Computed values

gaseous GaMe2(OEt), name: ethoxodimethylgallium
functional: G0W0@ωB97X-D3(BJ)//ωB97X-D3(BJ)
remark: not checked against measurements
binding energy of occupied level 14 (counted from the highest, with levels of like energy grouped): 25.8 eV
binding energy of occupied level 15 (counted from the highest, with levels of like energy grouped): 29.9 eV

rhombohedral lanthanum aluminium oxide, substitutional N impurity at the O site
functional: DD-RSH-CAM
remark: r2SCAN misplaces the host's 4f levels; the host's gap may be too wide; this method missed its lab check
transition level above valence band (+3/0): 2.14 eV
transition level below conduction band (+3/0): 4.28 eV
transition level above valence band (0/-1): 2.77 eV
transition level below conduction band (0/-1): 3.65 eV

amorphous GaZnO_x (Ga/Zn = 2/1), Ga atom (bonded to 4 O; 3.40 Å from the defect) at an O vacancy holding one H (charge +1; as H on metal; the missing O was bonded to 2 Ga and 1 Zn; nearest metals Zn at 1.7 Å, Ga at 1.8 Å, Ga at 3.1 Å, Ga at 3.3 Å and Ga at 3.3 Å)
functional: LAK on r2SCAN geometries
remark: such values missed their lab check; a learned potential made the glass; the sign means little, as η is near 1
quadrupole coupling C_Q of ⁷¹Ga: 16.1 MHz

Si-N bond breaking by H2O (aqueous, Si3N4 cluster model SiF₃-NHSiH₃), 6 further explicit waters, in pure water, an alternative to the lowest path found, associative path
functional: PBE0-D3(BJ)/SMD//B3LYP-D4
remark: this method missed its lab check; rough, as a constrained structure stands in for a saddle; ωB97M-V's Si-N barriers are far below those from measured etch rates
Gibbs energy barrier at 25 °C (largest rise from the reactants or any minimum reached first): 27.3 kJ/mol